First-principles data

asymmetric coincidence-site-lattice boundary Σ23 (5 -14 3)/(-5 -13 6) in bcc Mo, misoriented by 40.5°, with interstitial C, 82 sites prescreened with a machine-learned potential, this one at rank 34 from the most stable, 0.66 solute atoms per square nanometre
functional: GGA-PBEsol
remark: not checked against measurements
impurity segregation energy from the most stable site in the molybdenum bulk (negative if the impurity is bound): -1.46 eV